{"formula": "Ba4FeCoO6", "sg": "C2/m", "xc": "PBEsol+SOC", "magnetic moment per atom [μB per atom]": 0.39}
{"formula": "wurtz-stannite Ag2ZnSiS4", "case": "(001)-plane biaxial strain: +1%", "xc": "PBEsol+D3", "calculated minimum direct band gap [eV]": 1.568, "experiment": "unstrained Ag2ZnSiS4 (monoclinic, Pc): band gap 3.28 eV (direct)"}